Calculated properties

According to G₀W₀@r²SCAN, L12 trinickel silicide has a hot-electron lifetime at 2 eV (G0W0) of 7.2 fs, a G0W0 electron inelastic scattering length at 2 eV of 6.6 nm, a G0W0 electron inelastic scattering length at 5 eV of 1.7 nm, a hot-hole lifetime at 2 eV (G0W0) of 2.4 fs and a hole λ_inel (2 eV, G₀W₀) of 0.4 nm. At the HSE06 with spin-orbit coupling level, orthorhombic BeHCl (space group Cmc2₁) shows a calculated Eg of 6.81 eV.